Computed values

| crystal | symmetry | case | method | remark | surface energy [J/m^2] |
|---|---|---|---|---|---|
| Ni<sub>2</sub>VTa<sub>3</sub>(0 1 1) surface | Fmm2 | - | r²SCAN | - | 2.85 |
| RuNi<sub>4</sub>La(2 2 1) surface | Cmmm | - | r²SCAN | - | 1.85 |
| Ta<sub>4</sub>Ca<sub>5</sub>O<sub>15</sub>(0001) surface | P-3m1 | - | r²SCAN | perhaps lowered by a distortion | 1.47 |
| AuCs<sub>2</sub>H<sub>2</sub>(1 0 0) surface | P4/mnc | - | r2SCAN+rVV10 | perhaps lowered by a distortion | 0.21 |
| orthorhombic InS | Pnnm | (110) surface | r2SCAN+rVV10 | perhaps lowered by a distortion | 0.66 |
| CuNaS<sub>2</sub>(0 0 1) surface | C2/m | - | r²SCAN | - | 0.36 |
| Y2C2Te | C2/m | (100) surface | r2SCAN+rVV10 | - | 0.88 |
| RhNiEr<sub>2</sub>Sb<sub>2</sub>(0 0 1) surface | P-4m2 | no spin | r2SCAN+rVV10 | - | 1.38 |
| SnBa<sub>6</sub>O<sub>2</sub>(0 0 1) surface | C2/m | - | r2SCAN+rVV10 | - | 0.25 |
| CoAgSbTe<sub>3</sub>(0 0 1) surface | P2<sub>1</sub> | no spin | r2SCAN+rVV10 | - | 0.53 |
| MgAgAs-type PtLuSb(1 1 0) surface | - | - | r²SCAN | - | 1.31 |
| Y4CoIr3Al4 | Pm | (100) surface | r²SCAN | - | 1.53 |
| ZnNiAs(2 0 1) surface | P-42m | no spin | r²SCAN | - | 0.80 |
| Al<sub>2</sub>Ni<sub>3</sub>Si<sub>3</sub>(10-17) surface | R-3m | no spin | r²SCAN | - | 1.56 |
| PmCd2F7 | P63/mmc | (21-30) surface | r2SCAN+rVV10 | - | 0.80 |
| Ga<sub>6</sub>ZnOs<sub>4</sub>Si(1 0 -1) surface | P2 | - | r²SCAN | - | 1.97 |
| TiSi<sub>2</sub>O<sub>6</sub>(1 1 1) surface | C2/m | - | r²SCAN | - | 1.18 |
| D023 Pd<sub>3</sub>Mn(1 1 2) surface | - | - | r²SCAN | - | 1.68 |
| Fe<sub>3</sub>Te<sub>4</sub>(2-1-13) surface | R-3 | - | r²SCAN | perhaps lowered by a distortion | 0.16 |
| AgCuIn2Te4 | I-42m | (001) slab | r2SCAN+rVV10 | - | 0.49 |
| MnTaSi(1 0 1) surface | Pnma | - | r²SCAN | - | 2.85 |
| ZrHf<sub>2</sub>Si<sub>2</sub>(3 1 0) surface | P4/mbm | - | r²SCAN | - | 2.23 |
| Ti3Al6Ge | Cmmm | (131) surface | PBEsol | - | 1.65 |
| MoV(1 1 0) surface | Pm-3m | - | PBEsol | - | 3.00 |